Computed values

ordered Sn0.5Si0.5O2 (Cmmm), -3% (001) biaxial strain | DFT (LDA) | energy relative to the unstrained cell 25.48 meV/atom | mean in-plane stress, positive in tension -14.40 GPa
CdAg2GeS4 (I-42m), uniaxial strain ε = -1% along [100] | PET-OMat-S (machine-learned potential) | energy relative to the unstrained cell 0.203 meV/atom | uniaxial stress, positive in tension -0.279 GPa